Formula	Symmetry	System	Functional	Remark	Surface energy [J/m²]
Na3TaO4	Pmn21	(010) surface	DFT (r2SCAN)	-	0.40
(100) triclinic MoSn$_{15}$Ge$_{16}$Si$_{31}$Br surface	P1	-	DFT (r2SCAN)	-	0.94
(001) triclinic LiScZr$_{11}$O$_{23}$ surface	P1	-	DFT (r2SCAN)	-	1.27
(10$\bar{1}$4) rhombohedral Tl$_7$Pb$_{15}$Bi$_5$O surface	R3m	-	r2SCAN+rVV10	-	0.49
Bi3SCl7	P3m1	(10-12) surface	r2SCAN+D4	-	0.17
PbSm2ZrO7(011) slab	Imma	-	DFT (r2SCAN)	may be polar	1.02
Pt4Al	I4/m	(121) surface	DFT (r2SCAN)	-	1.46
orthorhombic Cu$_2$O (cuprous oxide)	Aem2	(001) slab	r2SCAN+U	-	0.83
(1$\bar{1}$0) triclinic K$_4$ZnO$_3$ surface	P$\bar{1}$	-	DFT (r2SCAN)	-	0.39
(20$\bar{2}$3) hexagonal Hf$_3$Nb$_4$N$_8$ surface	P6$_3$/mmc	-	DFT (r2SCAN)	-	2.49
(210) cubic CaPbS$_2$ surface	Fd$\bar{3}$m	-	r2SCAN+rVV10	-	0.63
(110) monoclinic La$_4$Pt$_9$Ga$_{24}$ surface	C2/m	-	DFT (r2SCAN)	-	1.24
(101) orthorhombic Ti$_7$N$_8$ surface	Fmm2	-	DFT (r2SCAN)	-	1.31
LiAl2SbO6	R3	(01-15) surface	DFT (r2SCAN)	may be polar	1.86
(11$\bar{2}$0) rhombohedral Ba$_2$Pd$_6$Si surface	R$\bar{3}$m	-	DFT (r2SCAN)	-	0.92
(101) orthorhombic V$_3$Co$_2$B$_4$ surface	Immm	-	DFT (r2SCAN)	-	3.03